According to r2SCAN meta-GGA, In₄Se₃ (Pnnm, No. 58) has a calculated bandgap energy of 0.27 eV. In the lab, it shows a band gap of 0.64 eV (orthorhombic, direct). At the DFT (PBEsol) level, Sn6PAs3 (R-3m) (on the lattice of Cd6PAs3) (remark: doubtful) shows an average DOS within approximately ±0.2 eV of the Fermi level of 0.349 states/eV per atom. According to PBE+U, Pb2CoZnSe4 (P4/mmm) has an average DOS within approximately ±0.2 eV of the Fermi level of 0.170 states/eV per atom and a spin polarisation in the vicinity of the Fermi level of 2.44 %. According to DFT (PBEsol), Si₂Sn (I4/mmm, No. 139) (-2.25% biaxial strain in the (110) plane, other dimensions held) (remark: doubtful) has a strain energy E_s of 11.27 meV per atom. According to r2SCAN meta-GGA, ordered Cs₀.₅Rb₀.₅GaBr₀.₅Cl₂.₅ (Imm2, No. 44) (remark: doubtful: it includes the strain energy of another functional's geometry) has a ΔE_f of -1.57 eV per atom. According to DFT (PBE), C₂N₄OY₂ (C2/c, No. 15) (+1% biaxial strain in the (001) plane) has a longest C bond length in the first coordination shell of 1.240 Å and a perpendicular strain ε_⊥ along the (001) normal of -0.696 %. At the DFT (PBEsol) level, WVO4 (Cmmm) (-3% uniaxial strain along [100], other dimensions held) shows an average DOS within approximately ±0.4 eV of the Fermi level of 0.541 states/eV per atom, a largest on-site spin moment of 1.134 Bohr magnetons, a strain energy E_s of 20.36 meV per atom and a longitudinal stress in uniaxial tension (+) or compression (−) of -20.98 GPa. According to PET-OMat-S+D3(BJ) (machine-learned potential), ordered CdSe₀.₂₅Te₀.₇₅ (Pmm2, No. 25) (-3% biaxial strain in the (100) plane) has a strain energy E_s of 11.48 meV per atom and a mean in-plane stress (negative in compression) of -1.845 GPa. At the DFT (PBE) level, ordered W₀.₅Mo₀.₅O₃ (P4mm, No. 99) (+2% biaxial strain in the (001) plane, other dimensions held) shows a calculated bandgap energy of 0.15 eV. According to DFT-LDA, ordered Ge₀.₂₅Si₀.₇₅O₂ (C2/m, No. 12) (+0.5% biaxial strain in the (100) plane) has a calculated bandgap energy of 3.37 eV. At the DFT (PBE) level, GePd₂ (P6₃/mmc, No. 194) shows a lattice parameter a of 4.319 Å, a c-axis lattice parameter of 5.696 Å, a mass per unit volume of 10.30 g/cm3 and a mean nearest-neighbour (NN) spacing of 2.612 Å. As measured, GePd2 (Fe2P type, P-62m) has a density of 10.69 g/cm³ (X-ray density). According to PET-MAD-S 1.6+D3(BJ) (machine-learned potential), O₆PbSrTi₂ (Fm3̄m, No. 225) (+1% uniaxial strain along [001]) has a mean atomic volume of 12.0 Å³/atom. According to DFT (PBEsol), HfCoSi4 (Amm2) (on the lattice of HfTiSi4) has an average DOS within approximately ±0.2 eV of the Fermi level of 0.553 states/eV per atom. According to DFT (PBEsol), ordered Ga₀.₈₇₅Al₀.₁₂₅P (P4̄m2, No. 115) has a mean atomic volume of 20.2 Å³/atom. At the PET-OMat-S (machine-learned potential) level, ordered Sn₀.₅Ge₀.₅ (F4̄3m, No. 216) shows a mean atomic volume of 30.0 Å³/atom. At the DFT (PBEsol) level, BrMn₂N (P3m1, No. 156) (on the lattice of Co2NBr) shows a net spin moment of 0.66 Bohr magnetons per atom. According to GFN1-xTB (tight binding), N₄PbSi₂ (Pm, No. 6) (at 10 GPa) has an electron effective mass of 1.03 m_0. According to PET-OMAD-S (machine-learned potential), NbTe₂ (Pa3̄, No. 205) (remark: doubtful: it includes the strain energy of another functional's geometry) has a ΔE_f of -0.06 eV per atom. According to r2SCAN meta-GGA, GaLiS₂ (Amm2, No. 38) has a maximum phonon frequency at Γ (simulation cell) of 408.8 1/cm. At the PET-OMat-S (machine-learned potential) level, ordered In₀.₁₂₅Ga₀.₇₅Al₀.₁₂₅N (Pm, No. 6) (+1% biaxial strain in the (010) plane) shows a mean atomic volume of 12.3 Å³/atom. At the DFT (PBEsol) level, CdSe (F4̄3m, No. 216) (on the lattice of CdS) shows a bulk modulus K of 93 GPa. In the lab, unstrained CdSe (P63mc) shows a bulk modulus of 54 GPa (polycrystal, 298 K). According to DFT-LDA, AgGdGe (P6̄2m, No. 189) (+1.6% biaxial strain in the (0001) plane, other dimensions held) has an average DOS within approximately ±0.2 eV of the Fermi level of 0.207 states/eV per atom, a spin polarisation in the vicinity of the Fermi level of -26.09 % and a largest on-site spin moment of 6.932 Bohr magnetons. According to PET-OMat-S (machine-learned potential), CuCdSe2 (R3m) has a shear modulus (VRH average) of 10.58 GPa, an E_VRH of 29.72 GPa, an elastic constant C11 of 65.72 GPa, an elastic constant C12 of 42.51 GPa, an elastic constant C13 of 43.25 GPa and an elastic constant C33 of 81.23 GPa. At the DFT (PBEsol) level, Fe₂NiPt (I4/mmm, No. 139) shows a ħω_p,c of 5.859 eV, an orientation-averaged ρλ product of 8.113 10⁻¹⁶ Ω m², a (ρλ)_ab of 7.839 10⁻¹⁶ Ω m² and a ρ_0 × λ (∥ c) of 8.723 10⁻¹⁶ Ω m².